DFT results

At the HSE06 level, the (101) surface of Ti2Ge in I4/mcm (7.8 Å film) shows a theoretical band gap of 0.00 eV.
At the mBEEF level, tetragonal diplatinum silicide shows a density of states within about 0.4 eV of the Fermi level of 0.243 states/eV per atom.
According to HSE06+D3(BJ), a freestanding sheet of AsClTe in P3m1 (2 layers) (remark: doubtful) has an electron affinity of 3.36 eV.
At the GAM level, a mercury-for-silver substitution (site 2 of 4) in AgVO3 (silver metavanadate) in P1 (1 in 8) shows a theoretical widest gap near the Fermi level of 0.918 eV and a theoretical gap between filled and empty levels of 0.130 eV.
At the r2SCAN level, Fe3Ge in Pm-3m shows a lattice constant a of 3.666 Å. In the lab, it shows a = 3.66 Å (cubic L1_2 (ε1)).
According to HSEsol, a freestanding sheet of CuSTl in P4/nmm (2 layers) has an ionization potential of 3.50 eV.
According to PBEsol, BaFIrSb in P4/nmm has a theoretical band gap of 0.00 eV.
At the PBEsol level, a lutetium-for-scandium substitution (5-fold site) in Sc5Te3 in P-31m (1 in 30) shows a substitution energy of 0.13 eV.